reaction MoCp(CO)2(NO)* → MoCp(CO)(NO)* + CO* on Mo(110) precovered with 4.6 NH per nm², 1.75 nm² cell; optB88-vdW//rev-vdW-DF2 (remark: the same calculation in rev-vdW-DF2 missed its lab check on clean surfaces' barriers; an adsorbed state may be short-lived); barrier height from the adsorbed reactant to the transition state: 0.45 eV
hydroxylated hexagonal La2O3(0001), with 10.0 OH per nm², intact adsorbed hexafluoroacetylacetone (enol), coverage 0.83 per nm²; r2SCAN on r2SCAN+rVV10 geometries (remark: one of several forms of this termination; the surface is metastable, as it has a lower form; a bond of the surface opens); adsorbate-induced vacuum level shift relative to the adsorbate-free surface: 1.36 eV
amorphous InGaZnO_x (In/Ga/Zn molar ratio 1/4/1), In atom (bonded to 5 O; to 6 O without the defect; 2.77 Å from the defect) at an O vacancy (charge +2; the missing O was bonded to 1 In, 1 Ga and 1 Zn; nearest metals Ga at 2.0 Å, Zn at 2.3 Å, In at 2.8 Å, Ga at 3.1 Å and Zn at 3.1 Å); DFT-r2SCAN (remark: not checked against measurements; a learned potential made the glass; includes a lasting rearrangement of the glass; without the cell's charged background, about 0.2 eV higher per unit of positive charge; with the core hole its sign may differ); initial-state In 1s core-level binding energy shift relative to the In average in the defect-free film: 0.62 eV; ΔEB(In 1s, initial state) with respect to the same site in the defect-free cell: 0.33 eV
amorphous In-Zn mixed oxide with a molar In-to-Zn ratio of 1:2, O atom (bonded to 2 In and 2 Zn; 2.47 Å from the defect) at an O vacancy holding one H (charge -1; as H on metal; the missing O was bonded to 2 In and 2 Zn; nearest metals Zn at 1.9 Å, In at 2.1 Å, Zn at 2.4 Å, In at 2.5 Å and Zn at 2.9 Å); HSE06 on r2SCAN geometries (remark: such values missed their lab check; a learned potential made the glass; it may ionize in a larger cell; metals trap two of the electrons, and in HSE06 such forms are almost never as stable as charge +1; includes a lasting rearrangement of the glass); C_Q (e²qQ/h) of ¹⁷O: -1.72 MHz
clean Si0.75Ge0.25(001)-2×1, band of the antisymmetric deformation of GeH3 bonded to Si (2 modes per cell) at the reacting site after the step GeH4(g) → GeH3* + H* (at the two atoms of one dimer (bare Si and bare Si)), 2.4 nm² cell; r2SCAN+rVV10 (remark: not checked against measurements; the product may have lower forms); IR intensity per cell with the field normal to the surface: 2.4 km/mol
reaction H2* → 2 H* on Ni-terminated δ-Ni2Si(100) (axes b < a < c) precovered with 13.4 Si per nm², 1.05 nm² cell; r2SCAN+rVV10//rev-vdW-DF2 (remark: the same calculation in rev-vdW-DF2 missed its lab check on clean surfaces' barriers); barrier height from the adsorbed reactant to the transition state: 0.66 eV; transition-state level on the energy profile, with the gas-phase reactant as zero: 0.58 eV
tetragonal Nb4N3 (space group I4/mmm), solute Ca atoms, rich limits set by the pure elements or spontaneous vacancies, ignoring other compounds; RPBE on r2SCAN geometries (remark: the same calculation in r2SCAN missed its lab check); activation energy for Nb-vacancy-mediated diffusion at equilibrium under Nb-rich conditions, referenced to the most stable site: 4.61 eV; Q (V_Nb mechanism, equilibrium, N-rich, from the most stable site): 3.24 eV
monoclinic HfO2 (space group P21/c), Zr_Hf-Cu_i complex, charge +2, spin 1/2, about C1 symmetry, nucleus: Zr with 7 O at 2.04 to 2.26 Å, part of the defect, 3.8 Å from the atom with the most spin; DD-PBE0 on HSE06 geometries (remark: not checked against measurements); quadrupole interaction constant eQV_zz/h for zirconium-91: -24.3 MHz
nitrogen vacancy near the interface of (0001)-oriented Al0.25Ga0.75N with Al2O3, 1.5 Å into the Al0.25Ga0.75N from interface 1, the Ga face, (0001), of Al0.25Ga0.75N against Al2O3; DFT-r2SCAN (remark: one site in one model; a metastable level in HSE06; the defect moves or rebonds away from this site; the same calculation in HSE06 missed its lab check); thermodynamic charge transition level ε(+2/+1) referenced to the Al0.25Ga0.75N valence band maximum: 1.03 eV
amorphous InGaZnO_x (In/Ga/Zn molar ratio 3/2/1), Ga atom (with a share of the trapped electrons; neighbours O at 1.94, 2.00, 2.05 and 2.10 Å; nearest metal In at 2.64 Å; 1.66 Å from the defect) at an O vacancy with one H 2.9 Å away (charge -1; as H on metal; the missing O was bonded to 1 In, 1 Ga and 2 Zn; the metals nearest to the vacant site are Ga at 1.7 Å, In at 1.9 Å, Zn at 2.2 Å, Zn at 2.3 Å and In at 3.6 Å); DFT-r2SCAN (remark: not checked against measurements; a learned potential made the glass; it may ionize in a larger cell; metals trap two of the electrons, and in HSE06 such forms are almost never as stable as charge +1; without the cell's charged background, about 0.2 eV higher per unit of positive charge; with the core hole its sign may differ); initial-state Ga 1s core-level binding energy shift relative to the Ga average in the defect-free film: 0.69 eV; ΔEB(Ga 1s, initial state) with respect to the same site in the defect-free cell: 0.22 eV
cubic Al3Sc (space group Pm-3m), beryllium diffusion via vacancies, on Al's site, paired with a vacancy of Al; DFT-r2SCAN; beryllium Bader net charge in the minimum-energy state: -0.02 e; μ(Be) in the lowest-energy state: 0 μB; relaxation volume in the lowest-energy state: -6.2 Å^3; shortest Be–Al interatomic distance in the most stable configuration: 2.83 Å; shortest Be–Sc interatomic distance in the most stable configuration: 2.86 Å
free pair of neutral rhenium and osmium atoms, lowest electronic state found, classical scattering by the repulsive part of the potential, Os striking Re at rest, by laboratory energy; scalar-relativistic r2SCAN (remark: not checked against measurements); elastic stopping cross section at 202 eV: 513 eV Å²; elastic stopping cross section at 606 eV: 1070 eV Å²; elastic stopping cross section at 2022 eV: 2190 eV Å²; elastic stopping cross section at 6065 eV: 3900 eV Å²
c-BN, Cu-on-B substitution, charge +1, spin 3/2, about Td symmetry, nucleus: B with 4 N at 1.55 to 1.56 Å, 5.13 Å from the atom with the most spin, mean of 12 alike; DD-PBE0 on HSE06 geometries; isotropic ¹¹B hyperfine coupling constant: 0.12 MHz; A_dip(¹¹B) (A∥ = A_iso + 2A_dip): 0.30 MHz; e²qQ/h for ¹¹B: -0.08 MHz; N↑ − N↓ in the atom's Voronoi cell: 0.003 electrons
a-SiBCN containing 8 at.% H (Si28B24N54C8H10 cell), one Xe atom, at one cell's bottleneck, centred 1.73 Å from the nearest atom of the undisturbed glass, closest contact Xe to H 2.35 Å; r2SCAN+rVV10 (remark: not checked against measurements; the glass is a bond-switching model; bonds of the glass change; what the saddle joins is unconfirmed; a structure isn't fully relaxed; the barrier is only a lower bound for its path; one of the path's saddles is unconfirmed, so the barrier may be too low; counted from a lower form of the glass); diffusion barrier (highest point on the lowest-barrier path through the glass, relative to the lowest-energy site): 5.87 eV
CH2CHCH2-precovered Ru(0001) (2.9 CH2CHCH2 per nm²) with adsorbed CH3O, 1.02 nm² cell; r2SCAN+rVV10//rev-vdW-DF2 (remark: the same calculation in rev-vdW-DF2 missed its lab check on clean surfaces); E_form (ref. CH4(g), H2O(g), H2(g)): 0.41 eV; coverage-induced change in adsorption energy from the clean surface (positive if weaker): 0.09 eV
HfZrO4 (space group Pc), Al on Zr's site next to La on Hf's site, polar orthorhombic phase, Hf and Zr in alternate (001) planes, charge -1, spin 1/2, about C1 symmetry, nucleus: Al with 5 O at 1.84 to 1.99 Å, part of the defect, 1.88 Å from the atom with the most spin; DD-PBE0 on HSE06 geometries (remark: this charge is never the stable one; the isotropic part lacks core polarization); ²⁷Al isotropic hyperfine coupling constant: -9.81 MHz; axial part b of the aluminum-27 hyperfine interaction (A∥ = A_iso + 2b): 1.00 MHz
a single P adatom on Rh(111); r2SCAN+rVV10 (remark: not checked against measurements; the slab's magnetism may be an artefact); adsorption energy relative to the free atom (negative = bound): -5.747 eV
reaction Al(Me-amd)* → Al* + Me-amd* on Al/Cu-terminated η2-CuAl(001) (axes b < c < a), Me-amd: N,N'-dimethylacetamidinate; RPBE//rev-vdW-DF2 (remark: this method puts whole depositions too far uphill); energy change of the surface reaction, each species adsorbed on its own: -0.84 eV
rhombohedral ZnInGaO4 (space group R3m), Gd_In, ordered model, neutral, averaged over directions; r2SCAN + T-matrix and Boltzmann transport (remark: this method missed its lab check; the real, disordered material conducts heat much less well); lattice thermal conductivity at room temperature for a defect concentration of 1 × 10¹⁷ cm⁻³: 24.0 W/m-K; κL at room temperature with 1 × 10¹⁸ defects/cm³: 23.9 W/m-K; lattice thermal conductivity at room temperature for a defect concentration of 1 × 10¹⁹ cm⁻³: 23.7 W/m-K; κph (T = 300 K, N_def = 1 × 10²⁰ cm⁻³): 21.8 W/m-K; kL (300 K, defect conc. 1e21 cm⁻³): 15.8 W/m-K
polar orthorhombic (Pca21) Hf0.5Zr0.5O2 with Lu on 6.25% of the cation sites and compensating vacancies on 1.56% of the O sites, (111) film at -2% biaxial strain, one quasi-random Hf15Zr15Lu2O63 cell, uniform polarization reversal through the tetragonal structure; r2SCAN+rVV10 (remark: not checked against measurements); polarisation switching barrier: 42.3 meV per formula unit; energy difference between the reversed and initial states at fixed dopant positions: 12.4 meV per formula unit; Psp (half the switching charge along c): 52.7 μC/cm²; Ps along the film normal: 31.4 μC/cm²
amorphous Ga-Zn mixed oxide with a molar Ga-to-Zn ratio of 1:1, Ga atom (with a share of the trapped electrons; neighbours O at 1.87, 1.89 and 2.10 Å; nearest metal Ga at 2.55 Å; 1.47 Å from the defect) at an O vacancy (charge 0; the missing O was bonded to 2 Ga and 1 Zn; nearest metals Ga at 1.5 Å, Ga at 1.7 Å, Ga at 3.5 Å, Ga at 3.6 Å and Zn at 3.6 Å); DFT-r2SCAN (remark: a learned potential made the glass; includes a lasting rearrangement of the glass); defect-induced increase in the s-electron population of the atom's sphere: 0.11
amorphous InGaZnO_x (In/Ga/Zn molar ratio 10/1/1), In atom (bonded to 6 O; 3.60 Å from the defect) at an O vacancy (charge 0; the missing O was bonded to 2 Ga and 1 Zn; nearest metals Ga at 1.5 Å, Ga at 1.7 Å, Zn at 2.1 Å, Ga at 3.2 Å and In at 3.5 Å); HSE06 on r2SCAN geometries (remark: such values missed their lab check, which had only other elements; a learned potential made the glass; it may ionize in a larger cell; the sign means little, as η is near 1); ¹¹⁵In NQCC (C_Q): -183 MHz
O_i near the a-HfO2/a-InGaZn4O7 interface, 5.1 Å into the amorphous InGaZn4O7 from interface 2, bonded to 2 Ga + 2 Zn at charge 0, bonded to 2 Ga + 2 Zn at charge -2, Fermi level at the VBM of amorphous InGaZn4O7, against O2 molecules; DFT-r2SCAN (remark: one site in one model; the defect moves or rebonds away from this site; not checked against measurements); defect formation energy E_f for q = 0: 0.65 eV; defect formation energy E_f for q = -1: 1.51 eV; defect formation energy E_f for q = -2: 2.11 eV
cubic diamond (C), Be_C-Be_C complex, charge 0, spin 1, about C3v symmetry, nucleus: C with 3 C at 1.50 to 1.57 Å and 1 Be at 1.60 Å, 2.99 Å from the atom with the most spin, mean of 3 alike; DD-PBE0 on HSE06 geometries; carbon-13 contact hyperfine coupling: 10.5 MHz; b(¹³C) (where A∥ = a + 2b): 4.83 MHz; N↑ − N↓ in the atom's Voronoi cell: 0.072 electrons